When the etch step (*Ge)2(*GeH)SiH + H(g) → (*Ge)(*GeH)SiH2 + *Ge• (H• breaking the Si-Ge back bond, from the Si side; Ge in place of three of the site's Si neighbours) on dimer-reconstructed Si(100)-(2×1) surface with each dimer atom capped by one H (simulation cell with a 1.18 nm² cross-section parallel to the surface) is calculated with r²SCAN+rVV10, the length of the new Si-H bond in the product is 1.50 Å.